Computed values

MoMgN2 (No. 186) | PET-OMat-S (machine-learned potential) | softest optical mode frequency at q = 0 (negative if unstable): -81.07 cm-1